{"formula": "Sc2AlMoO6", "sg": "#146", "xc": "r2SCAN+U", "electron DOS mass mde [m_0]": 6.0, "effective DOS Nc (T = 300 K) [per cm³]": 3.7e+20, "gap to the next-higher conduction band in the same spin channel [eV]": 0.16, "effective mass of holes [m_0]": 6.5, "effective hole mass for density of states calculations [m_0]": 7.8, "NV (300 K) [per cm³]": 5.4e+20}
{"formula": "Fr2In2(Te4O10)(TeO3)2", "sg": "#2", "xc": "r²SCAN", "energy above the hull (EAH) [meV atom⁻¹]": 0.0, "crystal density [g/cm³]": 5.78, "formation enthalpy with spin-orbit coupling [eV per atom]": -1.368}
{"formula": "YMg2Co", "sg": "P-1", "xc": "r²SCAN", "Y 4d PDOS per atom integrated over occupied states": 2.5, "DOS-weighted average of E − EF over occupied Y 4d states [eV]": -1.74, "Co 3d PDOS per atom integrated over occupied states": 8.0, "DOS-weighted average of E − EF over occupied Co 3d states [eV]": -1.84}
{"formula": "TiVCu", "sg": "#129", "xc": "r²SCAN", "Bader volume averaged over Ti sites [Å³]": 11.4, "Bader volume averaged over V sites [Å³]": 15.4, "Bader volume averaged over Cu sites [Å³]": 15.2}
{"formula": "CaAgZnSi2", "sg": "#119", "xc": "r²SCAN", "shear modulus [GPa]": 50.5, "Young's modulus E [GPa]": 126, "Poisson's ratio (μ)": 0.24, "crystal density [g/cm³]": 4.86, "K [GPa]": 81.4, "A^U": 0.26}
{"formula": "Cs2Cu2USe4", "sg": "#12", "xc": "HSE06", "calculated energy gap [eV]": 1.81}
{"formula": "YSc3Al8", "sg": "R3m", "xc": "r²SCAN", "DOS at the Fermi level [per eV per atom]": 0.57}
{"formula": "AgZnSb", "sg": "#12", "xc": "r²SCAN", "hyperbolic bandwidth [eV]": 0.00, "interband ε2 averaged over 800–2500 nm": 14}
{"formula": "V4WRu", "sg": "#65", "xc": "r²SCAN", "Re εr at 633 nm wavelength": 3.8, "ε2 at 633 nm": 37}
{"formula": "C10H8N2O5", "sg": "Ima2", "xc": "HSE06", "calculated energy gap [eV]": 2.10}
{"formula": "Ba2PdGa7", "sg": "#115", "xc": "r²SCAN", "interband contribution to ε2 at 0.5 eV": 56, "interband contribution to ε2 at 0.75 eV": 48, "interband contribution to ε2 at 1 eV": 29, "interband contribution to ε2 at 1.25 eV": 23, "interband contribution to ε2 at 1.5 eV": 21, "interband contribution to ε2 at 2 eV": 26}
{"formula": "MgB12H12", "sg": "#9", "xc": "r2SCAN+rVV10", "formation energy per atom [eV per atom]": -0.25}